Simulation summary

Within r2SCAN meta-GGA, BaCoZnGa2 in P4/mmm, tetragonal is found to have a Bader partial charge averaged over Ba sites of 1.08 e, a Bader partial charge averaged over Co sites of -0.62 e, a Bader partial charge averaged over Zn sites of -0.12 e and a Bader partial charge averaged over Ga sites of -0.17 e. Within r²SCAN+rVV10, ScSb2S4Br in C2/m is found to have a magnitude of e²qQ/h at the Br site of 55.1 MHz and a highest zero-field quadrupole resonance frequency of the Br nuclei of 27.6 MHz. C12H16N2O4 in P-1, triclinic was studied in r²SCAN+rVV10, where its mean C Bader volume equals 8.8 Å³, its mean H Bader volume equals 6.0 Å³, its mean O Bader volume equals 15.5 Å³ and its mean N Bader volume equals 10.1 Å³. C13H16FN5O2S2 in P-1, triclinic was studied in r²SCAN+rVV10, where its splitting of the top two valence bands equals 0.00 eV. Within r²SCAN+rVV10, Sb3SeBr7 in P3m1, trigonal is found to have a Bader partial charge averaged over Sb sites of 1.32 e, a Bader partial charge averaged over Se sites of -0.59 e and a Bader partial charge averaged over Br sites of -0.48 e. RbBa2NpS5 in Immm, orthorhombic was studied in r²SCAN+rVV10, where its occupation n_4p per Rb atom equals 6.0, its rubidium 4p band centre (filled states only, valence band top at zero) equals -10.81 eV, its occupation n_5p per Ba atom equals 6.0, its barium 5p band centre (filled states only, valence band top at zero) equals -12.57 eV, its occupation n_6d per Np atom equals 2.7 and its occupation n_5f per Np atom equals 3.9. Within r²SCAN+rVV10, Tl2SnAs2Se6 in P-3, trigonal is found to have a basal-plane hole effective mass of 0.74 m_e and a c-axis hole effective mass of 1.3 m_e. Within r2SCAN meta-GGA, Rb2LiBrF6 in Pmmn, orthorhombic is found to have an electron effective mass along a of 0.92 m_e, an electron mass parallel to the b-axis of 2.3 m_e and a conduction-band effective mass along c of 7.0 m_e.